First-principles data

crystal & system & theory & remark & mean metal–OH distance for OH bonded to 3 metal atoms at the positive polar face [Å] & average QTAIM charge of OH with 3 cation neighbors at the surface with positive polarization charge [e] & d$_{avg}$(H$_{2}$O–cation) for 1-coordinate H$_{2}$O at the positive polar surface [Å] & average Bader charge q$_{B}$ of H$_{2}$O attached to 1 cation on the positively polarised face [e] \\
\hline
freestanding (111)-oriented HfO$_{2}$ thin film 5 cation layers thick, cut from the ferroelectric orthorhombic Pca2_1 phase & polar axis along c, 4 HF adsorbed on each surface per 45 Å² cell & r2SCAN+rVV10 & not checked against measurements & 2.27 & -0.67 & 2.30 & 0.05 \\